- MnGa, (101) film, about 9 Å thick ({111} on the underlying cubic axes), with Hg for the outermost Ga: DFT (PBEsol) electronic DOS in a window of about ±0.2 eV centered on the Fermi energy 0.780 states/eV per atom, spin polarization near E_F -42.68 %, maximum spin magnetic moment on a single atom 3.389 μ_B
- Al1 As4 In4 Sb1 (I-4): PET-OMAD-S (machine-learned potential) mean atomic volume 28 Å³/atom